Computed values

Q: What does r2SCAN with HSE06's shift give for amorphous La60Zr31Si9 oxide (remark: a learned potential made the glass)?
A: The calculated Tauc-plot optical bandgap is 5.20 eV and the n(633 nm) is 2.053.